Zr(NEtMe)4 adsorbed on fluorinated wurtzite ZnO(10-10), with 11.9 F per nm², not dissociated, surface concentration 0.50E14 cm-2 by r2SCAN+rVV10 (remark: the surface is metastable, as it has a lower form; a bond of the surface opens) -> min. d(Zr–F), adsorbate Zr to surface F 2.20 Å, min. d(N–Zn), adsorbate N to surface Zn 1.95 Å, maximum change in Zr–N bond length upon adsorption 0.223 Å, maximum change in C–N bond length upon adsorption 0.033 Å
ZrCp(NMe2)3 adsorbed on fluorinated monoclinic HfO2(-111), with 18.3 F per nm², not dissociated, surface concentration 0.76E14 cm-2 by r2SCAN+rVV10 (remark: partly dissociated, with a bond stretched by over 18%; the surface is metastable, as it has a lower form; a bond of the surface opens) -> min. d(Zr–F), adsorbate Zr to surface F 2.63 Å, min. d(N–Hf), adsorbate N to surface Hf 2.15 Å, maximum change in Zr–N bond length upon adsorption 0.398 Å, maximum change in Zr–C bond length upon adsorption -0.073 Å, maximum change in C–N bond length upon adsorption 0.045 Å